- face-centred cubic rhodium (110) with a thin melt-quenched Al2O3 cap layer, layer loading 49 atoms per square nanometre, mean of 2 model structures, 123 Å² cell in plane: r2SCAN meta-GGA (remark: a learned potential made the layer) mean interatomic distance of bonded Rh–Al pairs linking added atoms and substrate 2.86 Å, mean interatomic distance of bonded Rh–O pairs linking added atoms and substrate 2.23 Å